Calculated properties

Within r2SCAN meta-GGA, an O atom (neighbours Ga at 1.81 Å (which has 4 O), Zn at 1.89 Å (3 O), Zn at 1.97 Å (4 O); 2.97 Å from the defect) at an O vacancy holding one H (charge +1; as H on metal; the missing O was bonded to 2 Ga and 2 Zn; nearest metals Zn at 1.6 Å, Zn at 2.2 Å, Ga at 2.3 Å, Ga at 2.6 Å and Ga at 3.5 Å) in InGaZnO4 (amorphous, quench rate = 3 K/ps) (remark: not checked against measurements; a learned potential made the glass; without the cell's charged background, about 0.2 eV higher per unit of positive charge; with the core hole its sign may differ) is found to have an initial-state O 1s core-level binding energy shift relative to the O average in the defect-free film of -0.59 eV and an initial-state O 1s core-level shift (CLS) from the same atom's binding energy in the pristine structure of -0.94 eV.